Within rev-vdW-DF2, an ordered monolayer of the thiol C8H18S (R-SH → RS* + H*, R = octyl, H* on a surface anion) on bare tetragonal SrTiO3(001), SrO-ended (coverage 4.95 molecules nm⁻², 3 per surface cell) (remark: this kind of calculation missed its lab check; such tilts were far too large; protons moved, so the layer isn't quite the equation's product) is found to have a mean tilt angle θ of the tails relative to the surface normal of 31.3 deg.

Within PBEsol, BaZrO$_3$ perovskite (2 N_O + 1 O vacancy per 8 f.u.) (stress-free Pm cell, most stable ordering found, pseudocubic frame with a ≤ b ≤ c, single-domain state at 0 K, strain held fixed) (remark: the same calculation in r2SCAN+rVV10 missed its lab check; a very soft mode makes the permittivity uncertain along one axis; functionals disagree on whether it's polar; the cell is polar, so this may be a frozen ferroelectric's response; its symmetry isn't settled) is found to have a mean zero-frequency dielectric permittivity ε(0) of 51.0, a lower bound on the static permittivity along a of 48, a static relative permittivity along the b axis of 48.6 and a c-axis static dielectric constant of 50.1.

V-doped 4H-SiC (P6₃mc, 1.56% of Si sites substituted, 7.6×10²⁰ cm⁻³) (ordered neutral k-site dopants, 4 C neighbors, undoped-host lattice (r2SCAN), site sym. m, w/o SOC) was studied in r2SCAN (remark: not checked against measurements; another form is close in energy, and other methods may prefer it), where its calculated ⟨E⟩ − E$_v$ of the minority-spin impurity band in the bandgap equals 2.43 eV, its calculated lowest energy of the in-gap impurity band in the minority-spin channel with respect to the valence band edge equals 2.38 eV, its calculated in-gap impurity band (IB) upper edge for minority spin (VBM = 0) equals 2.47 eV, its degree of filling of the minority-spin dopant band in the forbidden gap equals 0.0 %, its fraction of the minority-spin in-gap impurity band localized on V equals 84 % and its contribution of the atoms neighboring V to the minority-spin in-gap impurity band equals 2 %.

Within r2SCAN on r2SCAN+rVV10 geometries, a Cl atom (in Cl4Ta; bonded to Ta, and to Al of the surface; one of 3 alike) of reacted TaCl5 (split into Cl4Ta (on Al and N) and Cl (on Al)) on clean (10$\bar{1}$0)-oriented AlN surface (θ = 1.08 nm⁻²) (remark: other products may be lower) is found to have an initial-state Bader charge of Cl (no core hole) of -0.74 e, a Bader charge of Cl with the core hole (hole charge included) of -0.03 e, a screening electrons gained by the adsorbate with the core hole (Bader count, which overstates charge transfer) of 0.21 and an initial-state ΔBE(Cl 2p3/2) range across like atoms (max − min) of 0.13 eV.

Os on Ga's site in zinc-blende GaAs [F-43m] (charge 0, spin 1/2, about C3v symmetry, nucleus: Ga with 4 As at 2.45 Å, 7.96 Å from the atom with the most spin, mean of 3 alike) was studied in HSE06 (remark: sensitive to the k-mesh), where its atomic spin population (Voronoi partitioning) equals 0.005 electrons, its PAW-sphere s spin population of the atom equals 0.002 electrons and its integrated p spin density inside the atomic PAW sphere equals 0.002 electrons.

The etch step NF3(g) → 3 F (each on 1 Ga) + N (on 1 N), which frees N2, with the surface's Ga-N formed, and Ga-N and Ga-N parted (NF3 breaking its N-F bond) on bare GaN(10-10) (0.99 nm² cell) was studied in HSE06-D3(BJ)//r2SCAN+rVV10 (remark: not checked against measurements), where its energy barrier from the adsorbed reactants to the transition state equals 0.41 eV, its relative TS energy (separated reactants = 0) equals 0.09 eV, its reverse barrier equals 8.15 eV and its overall forward barrier (maximum energy rise between any two states in reaction order) equals 0.41 eV.

Within r2SCAN, an O atom (bonded to 1 In, 1 Ga and 2 Zn; 2.70 Å from the defect) at an O vacancy (charge +2; the missing O was bonded to 1 In, 2 Ga and 1 Zn; nearest metals In at 2.3 Å, Ga at 2.3 Å, Ga at 2.4 Å, Zn at 2.9 Å and Ga at 3.0 Å) in a-In–Ga–Zn–O with cation ratio In:Ga:Zn = 3:2:1 (remark: not checked against measurements; a learned potential made the glass; without the cell's charged background, about 0.2 eV higher per unit of positive charge; with the core hole its sign may differ) is found to have an initial-state contribution to the O 1s binding energy shift from the average over O atoms in the defect-free film of 0.44 eV and a ΔE$_B$(O 1s, initial state) with respect to the same site in the defect-free cell of 0.14 eV.

The C-Ga pair (C$_\text{O}$–Ga$_\text{In}$) in cubic diindium trioxide (charge +2, C1 symmetry, local vibrational mode: the 3rd highest of 3 found about its light atoms, mainly a stretch of Ga-C) was studied in PBEsol at r2SCAN's lattice (remark: its lab check passed, but had no case like this), where its wave number within the harmonic approximation equals 781 cm-1.